Simulation summary

Q: What does PBE give for Cs2NaGaCl6 (R-3m)?
A: The formation energy is -1.9 eV per atom.

Task: estimate the vdW-DF-cx result for a 2D sheet of Sn2TeS2Se (Cm) (2 monolayers).
Answer: density of states within about 0.2 eV of the Fermi level 0.143 states/eV per atom

Task: estimate the mBJ result for the neutral V_{Ti} defect in half-Heusler TiCoAs (24-site supercell).
Answer: net spin moment of the cell 2 μB and largest spin moment on one atom 0.836 μB

Task: estimate the HSE06@PBE result for the (11-20) surface of In2GaP3 (P3m1) (8.1 Å film).
Answer: calculated band gap 2.0 eV